First-principles data

When the (001) surface of CsAuSe2S (space group C2/c) (14.1 Å film) is calculated with sX-LDA, the VBM depth below vacuum is 5.43 eV. When a neutral V vacancy in Zr2V3Al (space group R-3m) (24-atom cell) is calculated with DFT-r2SCAN, the density of electronic states g(E) within roughly 0.4 eV on either side of the Fermi level is 1.274 states/eV per atom.